First-principles data

formula & system & theory & remark & smallest eigenvalue of the static dielectric tensor & middle eigenvalue of ε$_{static}$ & largest principal zero-frequency dielectric constant \\
\hline
N-doped rutile TiO$_2$ with 1 N replacing O and 1 interstitial H per 16 formula units & energetically preferred among the configurations studied, no residual stress, space group No. 8 (Cm), a ≤ b (ideal rutile host axes), monodomain at 0 K with strain held fixed & DFT (LDA) & the same calculation in r2SCAN+rVV10 missed its lab check; the rutile cell can't hold a distortion that may lower it; undoped rutile TiO2 comes out much too soft & 119 & 172 & 256 \\